First-principles data

Q: What does PBEsol give for the coincidence interface of Cu(111) with Si-terminated 3C-SiC(111) (matched at 13:9 surface cells, rotated by 13.9°, SiC strained by -1.4% and -1.4%) (remark: not checked against measurements; an idealized interface)?
A: The energy per unit area to cleave the Cu just behind its interfacial layer is 3.07 J m-2.